Ta3Ge4Si2 (C2), (001) surface, 6.7 Å film by optB86b-vdW => density of states within about 0.2 eV of the Fermi level 0.897 states/eV per atom
Pb3SeTe2 (Immm, #71), (001) face, 13.4 Å film by DFT-PBEsol => ionization energy 4.59 eV
1T-stannic sulfide, nanosheet, 3 layers by PET-OMAD-S+D3(BJ) (machine-learned potential) => cleavage energy 0.52 J/m2
SnGe (F-43m, #216), (110) face, 10.8 Å film, hydrogen-capped by DFT-PBEsol => electron affinity 3.93 eV